Calculated properties

[transition-state theory on rev-vdW-DF2//r2SCAN+rVV10] amorphous SiO2 terminated with free OH groups at 1.4 per nm², etch step (*O)SiF3 + HCl(g) → *OH + SiClF3(g) (HCl breaking the last Si-O back bond; once the site has reacted with 2 HF), at the silicon atom originally bound to fluorine at 1.56, 1.57 and 1.58 Å and to oxygen at 1.59 Å, with the 1.59 Å bond being cleaved, 1.45 nm² slab model (remark: r2SCAN+rVV10 missed its lab check on barriers; one patch of a glass that a learned potential made; one site of one small amorphous model; the surface is metastable, as it has a lower form): log10 of the elementary-step rate per free surface site in s⁻¹ from the gas at p = 1 Torr and T = 25 °C = -13.4, log10 of the elementary-step rate per free surface site in s⁻¹ from the gas at p = 1 Torr and T = 250 °C = -6.9, log10 of the elementary-step rate per free surface site in s⁻¹ from the gas at p = 1 Torr and T = 600 °C = -3.3, common logarithm of the rate coefficient in s⁻¹ for crossing the barrier from the adsorbed state at 25 °C = -9.2, common logarithm of the rate coefficient in s⁻¹ for crossing the barrier from the adsorbed state at 250 °C = -0.3, common logarithm of the rate coefficient in s⁻¹ for crossing the barrier from the adsorbed state at 600 °C = 4.5
[binary-encounter-Bethe (BEB) theory on G0W0 levels//ωB97X-D3(BJ)] gaseous B(NCO)3, name: tris(isocyanato)borane (remark: not checked against measurements): energy of the electron-impact ionisation cross-section maximum = 92 eV
[TASK] an O vacancy near the interface of orthorhombic HfO2(100) on amorphous SiO2, 0.4 Å into the orthorhombic HfO2 from interface 2, at a site bonded to 2 Hf (remark: one site in one model; shallow levels aren't counted): stable charge state (E_F at VBM of orthorhombic HfO2) = 2 e, stable charge state (E_F at CBM of orthorhombic HfO2) = -2 e
[harmonic transition-state theory on rev-vdW-DF2] reaction Ru(EtCp)2* → Ru(EtCp)* + (EtCp)* on Ru(10-15) precovered with 5.9 O per nm², surface cell area 1.69 nm² (remark: this method missed its lab check on clean surfaces' barriers; the layer rearranges into a higher form than its reference, and a lower one may exist; the search may have missed a lower arrangement of the layer; may be too fast, as any rise to the separated fragments isn't counted): log10 of the unblocked reaction probability per gas-surface encounter at 300 °C (no blocking by the layer) = 0.0
[r2SCAN] LiNbO3-type LiTaO3, Cd substituting for Li (Cd_Li): shortest Cd–O bond length, q = +1 = 2.15 Å, off-center displacement of Cd (charge state +1) = 0.26 Å
[r2SCAN] non-crystalline In-Zn oxide of metal composition In:Zn = 1:2, O atom (bonded to 1 In and 2 Zn; 2.59 Å from the defect) at interstitial H (charge -1; as H on metal; nearest metals In at 1.9 Å, Zn at 2.0 Å, In at 2.2 Å, In at 3.2 Å and In at 3.2 Å) (remark: not checked against measurements; a learned potential made the glass; usually not the lowest form at this charge; without the cell's charged background, about 0.2 eV higher per unit of positive charge; with the core hole its sign may differ): initial-state O 1s core-level binding energy shift relative to the O average in the defect-free film = -0.32 eV, initial-state O 1s core-level binding energy shift relative to the same atom in the defect-free structure = -0.30 eV
[r2SCAN ΔSCF on r2SCAN+rVV10 geometries] clean Mo(110), C atom (bonded to H, 2 C and Hf; one of 7 alike) of intact adsorbed Hf(MeCp)2Me(OMe), 0.65 nm⁻² coverage (remark: not checked against measurements; partly dissociated, with a bond stretched by over 18%; at best metastable, as a reacted form is lower): core-level C 1s binding-energy shift (relative to C bonded to H, 2 C and Hf in gaseous Hf(MeCp)2Me(OMe), a weighted mean over 8 such atoms, after adding the adsorbate-free surface's work function) = -0.41 eV, initial-state part of the C 1s shift (relative to C bonded to H, 2 C and Hf in gaseous Hf(MeCp)2Me(OMe), a weighted mean over 8 such atoms, after adding the adsorbate-free surface's work function) = 1.82 eV, final-state (screening) part of the C 1s shift (relative to C bonded to H, 2 C and Hf in gaseous Hf(MeCp)2Me(OMe), a weighted mean over 8 such atoms, after adding the adsorbate-free surface's work function) = -2.23 eV
[PBE0-D3(BJ)/SMD//B3LYP-D4 with no outer waters and a literature proton hydration energy] ionization of [Au(C2H4O2)(OH)(H2O)2]²⁺ in water to H⁺ and the conjugate base [Au(C2H3O2)(OH)(H2O)2]⁺, ligand, in any protonation state: acetate (remark: the same calculation in ωB97M-V/SMD missed its lab check; the method's mean absolute error on like measurements is 4.1 log units): acid dissociation constant (pKa) at 25 °C = -9.6
[r2SCAN] titanium aluminum nitride (TiAlN2) (I41/amd, tetragonal), Cl in an interstitial position (Cl_i), Cl replaces N and the displaced N goes off-lattice (lowest-energy site), neighbours 3 Al/3 Ti/5 N (remark: rough, from a coarse k-mesh): defect relaxation volume = 22.2 Å^3
[HSE06 on r2SCAN geometries] non-crystalline Ga-Zn oxide of metal composition Ga:Zn = 5:1, O atom (bonded to 2 Ga and 1 Zn; 2.92 Å from the defect) at interstitial H (charge +1; as a hydroxyl; nearest metals Ga at 2.4 Å, Ga at 2.4 Å, Ga at 2.5 Å, Ga at 2.9 Å and Zn at 3.1 Å) (remark: such values missed their lab check; a learned potential made the glass): C_Q(¹⁷O) = 5.70 MHz
[DD-RSH-CAM] o-HfO2 (Pca21, orthorhombic), Ag in an interstitial position (Ag_i) (remark: this charge state isn't settled): shortest Ag–O bond length, q = -5 = 2.20 Å
[HSE06] diamond cubic Si (Fd-3m), S on Si's site next to interstitial F, charge 0, spin 1/2, about Cs symmetry, nucleus: Si with 1 S at 2.31 Å and 3 Si at 2.33 to 2.36 Å, 3.96 Å from the atom with the most spin (remark: probably depends on the cell's size; sensitive to the k-mesh; the isotropic part lacks core polarization): ²⁹Si A-tensor principal component of least magnitude = -1.63 MHz, ²⁹Si A-tensor principal component of second-largest magnitude = -1.70 MHz, largest-magnitude principal value of the ²⁹Si hyperfine tensor = -18.4 MHz
[RPBE] S diffusion along the Σ5 (001) twist grain boundary in fcc Ir (remark: the same calculation in r2SCAN missed its lab check): migration energy of the substitutional sulfur–iridium vacancy complex along [310] = 1.61 eV, migration energy of the substitutional sulfur–iridium vacancy complex along [-130] = 1.61 eV, S interstitial/interstitialcy migration energy, [310] direction = 1.48 eV
[r2SCAN on HSE06 geometries] indium gallium zinc oxide (InGaZnO4) (P2/m, monoclinic), W–vacancy defect pair (W_In–V_In), Ga and Zn ordered in rows, charge -1, spin 1/2, on the In site with 6 O at a mean 2.19 Å and the In site with 6 O at a mean 2.19 Å, about C1 symmetry, nucleus: In with 6 O at 2.09 to 2.25 Å, 3.27 Å from the atom with the most spin (remark: sensitive to the k-mesh; the isotropic part lacks core polarization): Fermi contact hyperfine parameter a of ¹¹⁵In = 710 MHz, ¹¹⁵In anisotropic HF coupling A_aniso (A∥ = A_iso + 2A_aniso) = 7.50 MHz
[r2SCAN] non-crystalline Ga-Zn oxide of metal composition Ga:Zn = 1:2, O atom (bonded to 1 Ga and 3 Zn; 3.37 Å from the defect) at an O vacancy holding two H (charge +2; as one H on metal and a hydroxyl; the missing O was bonded to 2 Ga and 1 Zn; nearest metals Ga at 1.9 Å, Ga at 1.9 Å, Ga at 2.9 Å, Zn at 3.0 Å and Zn at 3.3 Å) (remark: not checked against measurements; a learned potential made the glass; without the cell's charged background, about 0.2 eV higher per unit of positive charge; with the core hole its sign may differ): initial-state O 1s core-level binding energy shift relative to the O average in the defect-free film = -0.73 eV, initial-state O 1s core-level binding energy shift relative to the same atom in the defect-free structure = -0.04 eV
[r2SCAN] amorphous indium gallium zinc oxide with an atomic ratio of In:Ga:Zn = 1:2:1, O atom (bonded to 1 In and 2 Ga at 1.82 to 2.20 Å), defect-free quenched configuration #7 (remark: such values missed their lab check; a learned potential made the glass): C_Q(¹⁷O) = 5.64 MHz, quadrupolar asymmetry = 0.29